compound; symmetry; system; functional; result
Al3B5C; Amm2; -; PBE; longest distance from Al to its first shell of neighbours 2.481 Å
In3Ga2AlSb6; Cm; +1.5% biaxial strain in the (001) plane; PBEsol; "longest distance from Al to its first shell of neighbours 2.732 Å; strain normal to the (001) plane -0.888 %"
YInAl2N4; Pmmm; -; PBEsol; longest distance from Al to its first shell of neighbours 2.264 Å
Ni₂AgCuAl₂; Amm2, No. 38; +2.4% biaxial strain parallel to (001); PBEsol; "longest distance from Al to its first shell of neighbours 3.157 Å; strain normal to the (001) plane -1.255 %"
theta-Al2O3; C2/m; +1% uniaxial strain along [010]; PBE; "longest distance from Al to its first shell of neighbours 2.035 Å; mean transverse strain -0.225 %"
ordered Ga₀.₂Al₀.₈P; Cm, No. 8; -2% biaxial strain parallel to (001); PBEsol; "longest distance from Al to its first shell of neighbours 2.361 Å; strain normal to the (001) plane 1.687 %"
Ga3AlN4; Pm; at 16 GPa; PBEsol; "longest distance from Al to its first shell of neighbours 1.859 Å; change in volume -6.815 %"
YScAlN₃; Amm2, No. 38; -; r2SCAN; longest distance from Al to its first shell of neighbours 2.283 Å